With r2SCAN+rVV10 with HSE06 band edges, we obtain for carbon incorporated on the arsenic sublattice in Al₂SbAs [P-4m2, no. 115] (an ordered alloy) (remark: this method missed its lab check) a most positive thermodynamically stable charge state of 0.00 e and a lowest stable charge state of -1 e. With r2SCAN with a full core hole, we obtain for an O atom (neighbours In at 2.12 Å (which has 6 O), In at 2.13 Å (5 O), In at 2.17 Å (6 O), In at 2.17 Å (6 O)) in amorphous In2O3 (defect-free, quenched sample 6, 1 eV broadening, energy scale calibrated to ZnO's measured peak) (remark: not checked against measurements; a learned potential made the glass) a maximum cross-section σ_max of the 1st of 3 O K-edge absorption peaks of 1.19 Mb, an O K-edge XAS peak cross-section (peak 2 of 3) of 0.70 Mb and an O K-edge NEXAFS cross section at the 3rd of 3 maxima of 0.75 Mb. With DFT (LDA), we obtain for HfO₂:In (Pca2₁, 6.25% cation-site substitution, 1.56% of O sites vacant for charge balance) ((111) film at 0% biaxial strain, one quasi-random Hf30In2O63 cell, uniform polarization reversal with the polar and spacer layers swapping roles) (remark: not checked against measurements) a total energy change on polarization reversal with the dopant configuration frozen of 10.1 meV per formula unit and a spontaneous polarization Ps (half the switched charge along c) of 52.8 μC/cm². With r2SCAN ΔSCF on r2SCAN+rVV10 geometries, we obtain for an O atom (bonded to C, and to Al of the surface; O-C 1.19 Å, O-surface Al 1.97 Å) of intact adsorbed CoCp(CO)2 on bare AlN(10-10) (coverage 1.08 per nm²) (remark: its lab check passed, but had no case like this) a binding energy Eb of the oxygen 1s level with respect to the vacuum level of the surface without adsorbates (calibrated to one measured line) of 538.55 eV. With optB88-vdW//rev-vdW-DF2, we obtain for decomposition of adsorbed Hf(NH)F₃ to adsorbed HfF₃ and adsorbed NH on Hf/N-terminated HfN(100) (remark: this method puts whole depositions too far uphill) a reaction energy relative to isolated adsorbed species, without coadsorbate interactions of 1.82 eV. Calculations on the etch step *OH + *OH → *O + H2O(g) (H2O forming from OH and a neighbouring OH; once the site has reacted with 2 HBr) on bare wurtzite ZnO(10-10) (1.34 nm² cell) with HSE06-D3(BJ)//r2SCAN+rVV10 (remark: not checked against measurements; the initial surface may have a lower form) yield an Ea of 2.12 eV and a reverse barrier from the adsorbed products of 0.91 eV. Calculations on As on N's site next to Mn on Ga's site in wurtzite GaN [P63mc] (charge +1, spin 3/2, about Cs symmetry, nucleus: Ga with 4 N at 1.93 to 1.95 Å, 3.29 Å from the atom with the most spin, mean of 2 alike) with hybrid DFT (HSE06) (remark: the isotropic part lacks core polarization) yield a gallium-69 hyperfine parameter along the principal axis of weakest coupling of 19.3 MHz, a ⁶⁹Ga principal hyperfine coupling constant (second largest in magnitude) of 19.9 MHz and a ⁶⁹Ga principal hyperfine coupling constant (largest in magnitude) of 24.3 MHz. With hybrid DFT (HSE06), we obtain for a pair made of vanadium incorporated on the silicon sublattice and phosphorus incorporated on the silicon sublattice in 4H-SiC (4H polytype, charge +1, spin 1/2, on the quasi-cubic site of Si and the quasi-cubic site of Si, about C1 symmetry, nucleus: Si with 4 C at 1.88 to 1.89 Å, 3.06 Å from the atom with the most spin) (remark: the isotropic part lacks core polarization) an eigenvalue of A(²⁹Si) closest to zero of -28.5 MHz, a ²⁹Si principal hyperfine coupling constant (intermediate in magnitude) of -28.9 MHz and a largest-magnitude principal value of the ²⁹Si hyperfine tensor of -34.5 MHz. With finite-field PBEsol, we obtain for those unreacted Si-H bonds that were held in place (6 per cell) around the step Si-H* + SiMe3Cl → Si-SiMe3* + HCl on Si(100)-(2×1), with one H on each dimer atom (1.2 nm² cell) (remark: not checked against measurements; each bond is taken as a local mode) a total IR intensity of their stretching modes before the reaction step (electric field normal to the surface) of 82 km/mol. Calculations on the gas-phase oxidative addition Rh(hfac)(CO)2 + HCl → RhH(hfac)Cl(CO)2 (hfac: hexafluoroacetylacetonate) with ωB97X-D3(BJ) yield an activation entropy at 298 K and 1 bar relative to the separated reactants on the singlet surface of -134.9 J/(mol K) and a zero-point energy correction to the activation enthalpy from separated reactants (singlet pathway) of -0.8 kJ/mol. Calculations on the reaction 1/2 [RhCl(PF3)2]2(g) + 1/4 CH3OH(g) → Rh(s) + 2 PF3(g) + 1/4 CO(g) + HCl(g) with optB88-vdW//rev-vdW-DF2 (remark: this method missed its lab check, putting depositions too far uphill) yield a ZPE-uncorrected reaction energy (electronic energies only) of 1.50 eV, a Gibbs reaction energy at 200 °C, all gases at 1 bar each of -0.60 eV, a Gibbs reaction energy at 300 °C, all gases at 1 bar each of -0.98 eV and a Gibbs reaction energy at 400 °C, all gases at 1 bar each of -1.36 eV. Calculations on a Ga atom (with a share of the trapped electrons; neighbours O at 1.83, 1.85 and 1.99 Å; nearest metal Ga at 2.42 Å; 1.27 Å from the defect) at an O vacancy (charge 0; the missing O was bonded to 2 Ga and 1 Zn; nearest metals Ga at 1.3 Å, Ga at 1.5 Å, Zn at 2.6 Å, Zn at 3.1 Å and Zn at 3.1 Å) in amorphous Ga-Zn mixed oxide with a molar Ga-to-Zn ratio of 1:5 with DFT (r2SCAN) (remark: such values missed their lab check; a learned potential made the glass) yield a quadrupole interaction constant C_Q of the ⁷¹Ga nucleus of 29.9 MHz and an asymmetry parameter η of the electric field gradient tensor of 0.60. With transition-state theory on r2SCAN+rVV10, we obtain for the reaction O-Fe(iPr-amd)* + H2S → O-Fe(SH)* + HiPr-amd (co-reactant's ligand exchange; following O-H* + Fe(iPr-amd)2 → O-Fe(iPr-amd)* + HiPr-amd; the grafted Fe is bonded to one O and one OH of the surface; iPr-amd = N,N'-diisopropylacetamidinato) on hydroxylated (101) surface of α-cristobalite SiO₂, 4.9 OH nm⁻², all single silanols (1.63 nm² cell) (remark: this method missed its lab check on barriers; the products lie above the transition state) a log10 k (s⁻¹) for barrier crossing from the adsorbed state, 100 °C of 9.7, a log10 k (s⁻¹) for barrier crossing from the adsorbed state, 200 °C of 10.3, a log10 k (s⁻¹) for barrier crossing from the adsorbed state, 300 °C of 10.6 and a log10 k (s⁻¹) for barrier crossing from the adsorbed state, 400 °C of 10.9. With LC-ωPBE-D3(BJ)/SMD//B3LYP-D4, we obtain for the aqueous cleavage of the Hf-N bond of Hf(OH)3-NH2 (a cluster model of the oxidised surface of a nitride of Hf) by water (3 further explicit waters, in pure water, hydrolysis) (remark: this method missed its lab check; the metal has fewer neighbors than in many solids, so may react far more easily than its film; the metal may hold too few waters; ωB97M-V's barriers on metals are below measured ones) an activation free energy at 25 °C (largest rise from the reactants or any earlier minimum) of 53.1 kJ/mol and a log₁₀(k_TST/s⁻¹) per bond (pure H₂O, 25 °C) of 3.5. Calculations on a single Ta atom adsorbed on monolayer 1T-ZrS₂ with transition-state theory on PBEsol with r2SCAN+rVV10's prefactor (remark: the same calculation in r2SCAN+rVV10 missed its lab check on barriers) yield a single-path hopping rate in the most favourable direction at 25 °C of 2.3e-05 s⁻¹, a single-path hopping rate in the most favourable direction at 100 °C of 0.069 s⁻¹, a single-path hopping rate in the most favourable direction at 250 °C of 620 s⁻¹ and a single-path hopping rate in the most favourable direction at 400 °C of 96000 s⁻¹. With hybrid DFT (HSE06), we obtain for a pair made of silicon incorporated on the hafnium sublattice and carbon incorporated on the oxygen sublattice in HfZrO₄ [Pc, no. 7] (polar orthorhombic phase, Hf and Zr in alternate (001) planes, charge -1, spin 1/2, on the O site with 2 Hf and 2 Zr at a mean 2.19 Å, about C1 symmetry, nucleus: O with 1 Si at 1.68 Å and 2 Zr at 2.07 to 2.27 Å, 2.64 Å from the atom with the most spin) (remark: this charge is never the stable one) a ¹⁷O principal hyperfine coupling constant (smallest in magnitude) of -8.54 MHz, a ¹⁷O principal hyperfine coupling constant (middle by magnitude) of -8.72 MHz, a largest-magnitude principal value of the ¹⁷O hyperfine tensor of -23.1 MHz and a core contribution to the ¹⁷O Fermi contact term of 3.61 MHz. Calculations on a Zr atom (in C6H16N2Zr; bonded to 2 N, and to 2 O of the surface) of the adsorbed product of the step O-H* + O-Zr(NEtMe)3* → (O)2Zr(NEtMe)2* + HNEtMe (earlier: Zr(NEtMe)4 binds at O-H and loses NEtMe as HNEtMe) on OH-terminated amorphous InGaZnO₄ (6.9 OH nm⁻²) (coverage 0.86 per nm²) with r2SCAN ΔSCF on r2SCAN+rVV10 geometries (remark: its lab check passed, but had no case like this; one small patch, and a learned potential made the glass; the surface is metastable, as it has a lower form; its calibration, in a metal, may not carry over; the product may have lower forms; less sure for a transition metal in a compound) yield a binding energy Eb of the zirconium 3d5/2 level with respect to the vacuum level of the surface without adsorbates (calibrated to one measured line) of 185.22 eV. With DFT (r2SCAN), we obtain for interstitial F near the interface of amorphous HfO2 on amorphous In3GaZn2O8 (0.6 Å into the amorphous HfO2 from interface 2, bonded to 1 Hf at charge +1, bonded to 2 Hf at charge -1) (remark: one site in one model; a metastable level in HSE06; includes a wider rearrangement of the stack; not converged with the cell's size; the same calculation in HSE06 missed its lab check) a 0/-1 trap level above the valence band edge of amorphous In₃GaZn₂O₈ of 0.40 eV. With r2SCAN+rVV10, we obtain for wurtzite Zn0.67Mg0.33O with Si on 4.17% of the cation sites and compensating vacancies on 4.17% of the cation sites (stress-free, one quasi-random Zn28Mg16Si2O48 cell) (remark: the same calculation in HSE06 missed its lab check) a calculated band gap (counting any defect levels) of 1.75 eV. Calculations on Co(tmeda)Cl2 adsorbed on Co/Si-terminated CoSi(100) precovered with 2.6 N(CH3)2 per nm² (1.56 nm² cell, tmeda: tetramethylethylenediamine) with rev-vdW-DF2 (remark: an adsorbed state may be short-lived) yield a shortest interfacial Co–Si bond, adsorbate Co to surface Si of 2.22 Å, a minimum Co-Co bond length between adsorbate and surface of 2.59 Å, a shortest interfacial N–Co bond, adsorbate N to surface Co of 2.23 Å, a shortest interfacial Cl–Co bond, adsorbate Cl to surface Co of 2.27 Å, a max. C-N bond length (adsorbate) of 1.49 Å and a d_C–C of the adsorbed species of 1.52 Å. With hybrid DFT (HSE06), we obtain for H_i near the interfaces of the ZrO₂/SiO₂/Si(001) stack (0.4 Å into the amorphous ZrO2 from interface 2, the first interface of SiO2 with ZrO2, bonded to 1 O at charge +1, bonded to 2 Zr at charge -1, Fermi level at the VBM of Si, against H2 molecules) (remark: one site in one model; includes a wider rearrangement of the stack; not checked against measurements) a defect formation energy in charge state +1 of -0.50 eV. With r2SCAN on HSE06 geometries, we obtain for a pair made of phosphorus incorporated on the silicon sublattice and hafnium incorporated on the silicon sublattice in β-Si₃N₄ (charge 0, spin 1/2, about C1 symmetry, nucleus: P with 4 N at 1.57 to 1.67 Å, part of the defect, 3.07 Å from the atom with the most spin) (remark: this charge is never the stable one; the isotropic part lacks core polarization) an isotropic hfcc a(³¹P) of 299 MHz and an anisotropic part of the ³¹P hyperfine tensor, (A∥ − a_iso)/2 of 12.1 MHz. With LAK on r2SCAN geometries, we obtain for an O atom (neighbours Ga at 1.90 Å (which has 5 O), Ga at 1.98 Å (4 O), In at 2.11 Å (5 O), Zn at 2.20 Å (5 O); 2.47 Å from the defect) at an O vacancy (charge 0; the missing O was bonded to 2 In and 2 Ga; nearest metals Ga at 1.6 Å, In at 1.8 Å, In at 2.5 Å, Ga at 2.8 Å and Zn at 2.9 Å) in non-crystalline In–Ga–Zn oxide with [In]:[Ga]:[Zn] = 2:3:1 (remark: such values missed their lab check; a learned potential made the glass) a C_Q(¹⁷O) of 4.53 MHz and an asymmetry parameter η of the electric field gradient tensor of 0.66. Calculations on the reaction CH3CHCH2* → CH2CHCH2* + H* on Si-terminated IrSi(011) (axes b < a < c) precovered with 15.3 Si per nm² (1.57 nm² cell) with optB88-vdW//rev-vdW-DF2 (remark: the same calculation in rev-vdW-DF2 missed its lab check on clean surfaces' barriers; the surface itself rearranges; an adsorbed state may be short-lived; the barrier may be too high, as the path starts above the reactants' lowest state; the layer is metastable) yield an ETS − E(separately adsorbed products) of 1.80 eV.